Simulation summary

thermal ALD of Ru on Ru(0001) from Ru(C6H6)(tmm), then NH3, then H2, doses: 10 Pa for 2 s then 100 Pa for 10 s then 100 Pa for 10 s, with 5 s purges, tmm: trimethylenemethane by a mean-field microkinetic model on optB88-vdW//rev-vdW-DF2 (worse than guessing on published processes) (remark: this model missed its lab check; the model has no sink for the precursor's carbon, so any that stays limits growth; self-limited growth, with solid C favoured) -> net Ru loading per cycle at T = 300 °C 1.4 atoms/nm², net Ru loading per cycle at T = 400 °C 2.1 atoms/nm²
thermal ALD of RuSi with RuCl4 as the first precursor and Si2H6 as the co-reactant on the Ru/Si-terminated (110) face of CsCl-structured RuSi, doses: 10 Pa for 2 s then 100 Pa for 10 s, with 5 s purges by a mean-field microkinetic model on optB88-vdW//rev-vdW-DF2 (worse than guessing on published processes) (remark: this model missed its lab check; growth from the precursor alone may be false; some by-products' volatility is assumed; unlimited, CVD-like growth from an endless supply of gas, off the film's composition; the amount may depend on the film's assumed reach) -> net Ru loading per cycle at T = 400 °C 38 atoms/nm², net Si loading per cycle at T = 400 °C 57 atoms/nm²